- TaNbWRe (space group #216): DFT (r2SCAN) net spin moment 0.0 μ_B/atom
- BeAs$_2$O$_6$ (space group #15): r2SCAN+rVV10 net spin moment 0.0 μ_B/atom
- GdNiSn$_2$ (space group #62): DFT (r2SCAN) (remark: the magnetic order is undecided) net spin moment 0.6 μ_B/atom
- beryllium silicon nitride (space group #115): DFT (r2SCAN) net spin moment 0.0 μ_B/atom
- BaCu$_2$Te$_2$ (space group #139): DFT (r2SCAN) net spin moment 0.0 μ_B/atom
- NiCu$_4$Al (space group #174): DFT (r2SCAN) net spin moment 0.0 μ_B/atom
- V$_5$Ru (space group #65): DFT (r2SCAN) net spin moment 0.0 μ_B/atom
- magnesium selenide (space group #63): DFT (r2SCAN) net spin moment 0.0 μ_B/atom
- Fe$_2$TiSi (space group #225): DFT (r2SCAN) net spin moment 0.0 μ_B/atom
- Zr$_2$Sb$_2$O$_7$ (space group #15): DFT (r2SCAN) net spin moment 0.0 μ_B/atom
- Ca$_5$Sn$_2$As$_6$ (space group #10): DFT (r2SCAN) net spin moment 0.0 μ_B/atom
- Ga$_{32}$As$_8$P$_{23}$N (space group #121): r2SCANh net spin moment 0.0 μ_B/atom